Computed values

[DFT-HSE06] YCu₃Se₃ (R3̄, no. 148), Zn_Cu, substituted fraction x = 1/12: computed maximum bandgap in the neighbourhood of the Fermi energy = 1.865 eV, computed electronic gap between occupied and empty levels = 0.000 eV [experimental value: undoped YCu3Se3 (trigonal, P-3): band gap = 0.88 eV (thermal gap from conductivity)]
[DFT-r2SCAN] Ti₆GaSi (P6̄m2, no. 187), neutral V_Ti (site 2 of 2), 24-atom simulation cell, with respect to the elemental phases: formation energy E_f = 1.78 eV
[OFR2] NbPt₃Al₂ (P4/mmm, no. 123), (101)-oriented surface, t_film = 13.7 Å (remark: doubtful: it includes the strain energy of another functional's geometry): γ_surf = 2.03 J/m²
[PBEsol+DMFT] MnCo2Ge (Fm-3m), Cr substituting for Ge, 1 in 8: largest long-lived d-shell local moment in the paramagnetic state = 3.387 μ_B, largest instantaneous d-shell moment m_inst = 3.566 μ_B